{"compound": "amorphous Ga-Zn-O with Ga:Zn = 5:1", "system": "O atom (bonded to 3 Ga; 3.14 Å from the defect) at an O vacancy with two H 2.7 and 4.2 Å away (charge +2; as one H on metal and a hydroxyl; the missing O was bonded to 3 Ga; the metals nearest to the vacant site are Ga at 2.0 Å, Ga at 2.1 Å, Ga at 2.4 Å, Ga at 2.8 Å and Ga at 3.4 Å)", "method": "r2SCAN", "remark": "such values missed their lab check; a learned potential made the glass", "C_Q (e²qQ/h) of ¹⁷O [MHz]": 4.39, "asymmetry ηQ of the quadrupole coupling tensor": 0.59}
{"compound": "a-InGaZnO (In:Ga:Zn = 3:2:1)", "system": "O atom (bonded to 2 In and 1 Ga; 3.94 Å from the defect) at interstitial H (charge -1; as a hydroxyl; nearest metals Ga at 2.3 Å, Ga at 2.5 Å, In at 2.6 Å, In at 3.1 Å and In at 3.2 Å)", "method": "LAK on r²SCAN geometries", "remark": "such values missed their lab check; a learned potential made the glass; metals trap two of the electrons, and in HSE06 such forms are almost never as stable as charge +1; includes a lasting rearrangement of the glass", "C_Q (e²qQ/h) of ¹⁷O [MHz]": 5.37}
{"compound": "amorphous In-Ga-Zn oxide (In:Ga:Zn = 1:2:1)", "system": "O atom (bonded to 2 Ga and 1 Zn at 1.82 to 1.98 Å), defect-free, quenched sample 6", "method": "HSE06 on r²SCAN geometries", "remark": "such values missed their lab check; a learned potential made the glass", "C_Q (e²qQ/h) of ¹⁷O [MHz]": 6.09}
{"compound": "a-InGaZnO (In:Ga:Zn = 2:3:1)", "system": "O atom (bonded to 2 Ga and 1 Zn; 2.69 Å from the defect) at an O vacancy holding one H (charge -1; as H on metal; the missing O was bonded to 1 In and 2 Ga; nearest metals Ga at 1.7 Å, In at 1.8 Å, Ga at 2.1 Å, Ga at 3.0 Å and Ga at 3.5 Å)", "method": "HSE06 on r²SCAN geometries", "remark": "such values missed their lab check; a learned potential made the glass; the structure isn't a minimum in HSE06; metals trap two of the electrons, and in HSE06 such forms are almost never as stable as charge +1; includes a lasting rearrangement of the glass", "C_Q (e²qQ/h) of ¹⁷O [MHz]": 5.29}
{"compound": "amorphous Ga-Zn-O with Ga:Zn = 2:1", "system": "O atom (bonded to 2 Ga and 1 Zn; 3.30 Å from the defect) at interstitial H (charge -1; as a hydroxyl; nearest metals Ga at 2.4 Å, Zn at 2.7 Å, Ga at 2.8 Å, Ga at 3.0 Å and Ga at 3.0 Å)", "method": "LAK on r²SCAN geometries", "remark": "such values missed their lab check; a learned potential made the glass; metals trap two of the electrons", "C_Q (e²qQ/h) of ¹⁷O [MHz]": 4.50}
{"compound": "a-InGaZnO (In:Ga:Zn = 1:4:1)", "system": "O atom (bonded to 3 Ga; 3.70 Å from the defect) at interstitial H (charge -1; as a hydroxyl; nearest metals Ga at 2.5 Å, Ga at 2.7 Å, In at 2.7 Å, In at 2.7 Å and Zn at 2.8 Å)", "method": "r2SCAN", "remark": "such values missed their lab check; a learned potential made the glass; metals trap two of the electrons, and in HSE06 such forms are almost never as stable as charge +1; includes a lasting rearrangement of the glass", "C_Q (e²qQ/h) of ¹⁷O [MHz]": 5.45, "asymmetry ηQ of the quadrupole coupling tensor": 0.30}
{"compound": "amorphous In-Ga oxide (In:Ga = 1:2)", "system": "O atom (bonded to 3 In and 1 Ga; 3.69 Å from the defect) at interstitial H (charge +1; as a hydroxyl; nearest metals Ga at 2.3 Å, In at 2.4 Å, In at 2.6 Å, Ga at 2.7 Å and In at 2.9 Å)", "method": "LAK on r²SCAN geometries", "remark": "such values missed their lab check; a learned potential made the glass", "C_Q (e²qQ/h) of ¹⁷O [MHz]": 1.21}
{"compound": "a-InGaZnO (In:Ga:Zn = 10:1:1)", "system": "O atom (bonded to 4 In; 3.77 Å from the defect) (the lower in coupling of 2 such) at an O vacancy with one H 3.3 Å away (charge -1; as H on metal; the missing O was bonded to 2 Ga and 1 Zn; the metals nearest to the vacant site are Ga at 1.6 Å, In at 2.0 Å, Ga at 2.2 Å, Zn at 3.3 Å and In at 3.7 Å)", "method": "LAK on r²SCAN geometries", "remark": "such values missed their lab check; a learned potential made the glass; it may ionize in a larger cell; metals trap two of the electrons, and in HSE06 such forms are almost never as stable as charge +1; includes a lasting rearrangement of the glass", "C_Q (e²qQ/h) of ¹⁷O [MHz]": -2.61}
{"compound": "a-InGaZnO (In:Ga:Zn = 1:3:2)", "system": "O atom (bonded to 2 In and 1 Ga; 2.75 Å from the defect) at an O vacancy (charge 0; the missing O was bonded to 1 In and 2 Ga; nearest metals Ga at 1.8 Å, In at 1.8 Å, Ga at 2.8 Å, Ga at 3.3 Å and Zn at 3.3 Å)", "method": "LAK on r²SCAN geometries", "remark": "such values missed their lab check; a learned potential made the glass", "C_Q (e²qQ/h) of ¹⁷O [MHz]": 5.29}
{"compound": "amorphous In-Ga-Zn oxide (In:Ga:Zn = 1:1:4)", "system": "O atom (bonded to 2 In and 2 Zn; 2.57 Å from the defect) at interstitial H (charge -1; as H on metal; nearest metals Zn at 1.9 Å, In at 1.9 Å, Zn at 2.2 Å, Zn at 2.5 Å and Zn at 3.2 Å)", "method": "HSE06 on r²SCAN geometries", "remark": "such values missed their lab check; a learned potential made the glass; usually not the lowest form at this charge; includes a lasting rearrangement of the glass; the sign means little, as η is near 1", "C_Q (e²qQ/h) of ¹⁷O [MHz]": 1.92}
{"compound": "a-InGaZnO4", "system": "O atom (bonded to 1 Ga and 2 Zn; 3.28 Å from the defect) at interstitial H (charge +1; as a hydroxyl; nearest metals In at 2.5 Å, Zn at 2.5 Å, Zn at 2.5 Å, Ga at 2.8 Å and Zn at 3.1 Å)", "method": "LAK on r²SCAN geometries", "remark": "such values missed their lab check; a learned potential made the glass; the sign means little, as η is near 1", "C_Q (e²qQ/h) of ¹⁷O [MHz]": 2.85}
{"compound": "amorphous In-Zn-O with In:Zn = 2:1", "system": "O atom (bonded to 2 In and 1 Zn; 3.23 Å from the defect) at interstitial H (charge -1; as H on metal; nearest metals In at 1.8 Å, Zn at 2.2 Å, Zn at 2.5 Å, In at 2.7 Å and In at 3.0 Å)", "method": "LAK on r²SCAN geometries", "remark": "such values missed their lab check; a learned potential made the glass; usually not the lowest form at this charge; includes a lasting rearrangement of the glass", "C_Q (e²qQ/h) of ¹⁷O [MHz]": 4.61}